Simulation summary

crystal	case	theory	remark	result
gaseous [CuH]2	name: copper monohydride dimer	G0W0@ωB97X-D3(BJ)//ωB97X-D3(BJ)	not checked against measurements	vertical ionization energy from occupied level 7 (counted from the HOMO, degenerate levels as one) 13.7 eV
OH-terminated α-cristobalite SiO2(101) with 4.9 single Si-OH groups per nm²	band of the scissor of CH2 bonded to C and O (2 modes per cell) at the reacting site after the step O-HfCl3* + glycol → O-HfCl2(OCH2CH2OH)* + HCl (earlier: HfCl4 binds at O-H and loses Cl as HCl), 1.6 nm² cell	rev-vdW-DF2	not checked against measurements; the product may have lower forms	IIR per cell (E ⊥ surface) 6.5 km/mol
near-interfacial V_O defect with one H atom added, a-ZrO2 on a-Al2O3	5.2 Å into the amorphous Al2O3 from interface 1	r²SCAN	one site in one model; not checked against measurements	binding energy of H relative to a free H atom (positive if bound), charge state 0 before and after binding 2.14 eV
OH-terminated a-InGaZnO4, reconstructed, with 6.9 Br/nm² substituted for OH	recoil ejection of ZnBr from the surface, kick along the outward normal to the group ZnBr as a whole with ligands that it shared with its neighbours, which has 2 Zn-O, 1 Zn-Br, 1 Br-In and 1 Br-Zn bonds to the surface and whose Zn lies 1.66 Å below the highest atom, 1.16 nm² cell at 0 K	r²SCAN+rVV10 on r²SCAN geometries	not checked against measurements; a learned potential made the glass	E_removal (neutral ZnBr to infinite separation, unrelaxed) 6.77 eV
amorphous In-Ga-O with In:Ga = 3:1	In atom (neighbours O at 2.11, 2.14, 2.20 and 2.53 Å; nearest metal In at 3.30 Å; 2.01 Å from the defect) with the most spin in its sphere at an O vacancy holding one H (charge 0; as H on metal; the missing O was bonded to 2 In and 1 Ga; nearest metals In at 2.0 Å, Ga at 2.2 Å, Ga at 2.9 Å, In at 3.3 Å and In at 3.6 Å)	HSE06 on r²SCAN geometries	not checked against measurements; a learned potential made the glass; it may ionize in a larger cell; this method's Ga and In couplings were 30 to 70% too small in two measured radicals; the isotropic part lacks core polarization; this form is never the stable one in HSE06	Fermi contact term for ¹¹⁵In 6991 MHz; ¹¹⁵In HFCC (smallest-magnitude principal component) 6922 MHz; principal value of A(¹¹⁵In) with the second-largest magnitude 6929 MHz; strongest principal hyperfine coupling to the indium-115 nucleus 7123 MHz
complex of O with a Si dangling bond (three Si neighbors) in the vicinity of the Si(001)/HfSiO4 interface	0.6 Å into the Si from interface 2, the lower (001) face of Si against HfSiO4	TASK	one site in one model; one charge is only metastable; a lower structure may be missing; the passivant also bonds to other atoms; the defect moves or rebonds away from this site; includes a wider rearrangement of the stack; the same calculation in HSE06 missed its lab check	(0/-1) charge transition level above the Si VBM -0.82 eV
inward diffusion of F at the Rh(110) surface	1.6 F atoms/nm², from its most stable site up to 2.15 Å deep to that 2.15 to 4.3 Å deep	BEEF-vdW on rescaled rev-vdW-DF2 geometries	not checked against measurements; a host atom moved far off its site	ZPE-uncorrected overall barrier 1.26 eV
Ru(0001) with 1 ML of H in fcc sites	surface Ru atom (bonded to 3 H and 9 Ru, and to Si of the adsorbate; 0.2 Å above the adsorbate-free surface's top heavy atom) beside intact adsorbed SiH2, coverage 0.99 per nm²	PBEsol ΔSCF on r²SCAN+rVV10 geometries	its lab check passed, but had no case like this; a bond of the surface opens	Ru 3d5/2 core-level binding energy (CLBE, Fermi-level reference, aligned to one measured peak) 279.99 eV; EB(Ru 3d5/2) − EB(substrate Ru 3d5/2) -0.01 eV
the aqueous cleavage of the Ga-N bond of Ga(NH2)2(NH3)-NHGa(NH2)2(NH3) (a cluster model of GaN) by H2O2 (keeping its O-O bond)	3 further explicit waters, etchant at 1 mol/L, an alternative to the lowest path found, a path on which the metal first binds the new group	ωB97M-V/C-PCM//B3LYP-D4	this method missed its lab check; the metal has fewer neighbors than in many solids, so may react far more easily than its film; the metal may hold too few waters; ωB97M-V's barriers on metals are below measured ones; forms with a further bridge, which can be much lower, were left out	Gibbs energy of activation at 25 °C taken as the largest increase from the reactants or any preceding minimum 41.6 kJ/mol
(0001)-oriented α-Al2O3 with a bare surface	band of the antisymmetric Si-C stretch of CH3 bonded to Si (mixed with the rock of CH3 bonded to Si; one mode per cell) at the reacting site after the step SiMe3Cl → SiMe3* + Cl*, 1.4 nm² cell	rev-vdW-DF2	not checked against measurements; other bonds also changed, which the equation doesn't show; the product may have lower forms	IIR per cell (E ⊥ surface) 0.4 km/mol
a-In–Ga–Zn–O with cation ratio In:Ga:Zn = 1:1:2	nearest metal to an H on metal at an O vacancy holding one H (charge +1)	HSE06 on r²SCAN geometries	such values missed their lab check; a learned potential made the glass; some sites include a lasting rearrangement of the glass	average magnitude of C_Q(⁶⁷Zn) over 12 such Zn sites 23.9 MHz; unsigned ⁶⁷Zn QCC (C_Q), min. over 12 Zn sites 13.3 MHz; unsigned ⁶⁷Zn QCC (C_Q), max. over 12 Zn sites 42.1 MHz; 1σ dispersion in the magnitude of C_Q (e²qQ/h) for ⁶⁷Zn over 12 zinc sites 7.5 MHz; mean abs(C_Q) of ⁷¹Ga for 9 sites with Ga as that atom 13.3 MHz; min abs(C_Q) of ⁷¹Ga for 9 sites with Ga as that atom 6.5 MHz
intermediate minimum on the potential energy surface for the gas-phase ligand exchange WO(CH3)Cl3 + Al(CH3)3 → WO(CH3)2Cl2 + Al(CH3)2Cl	singlet, with both the old and the new bonds	PBE0-D3(BJ)//ωB97X-D3(BJ)	not checked against measurements	enthalpy relative to the separated reactants at 298 K -29.9 kJ/mol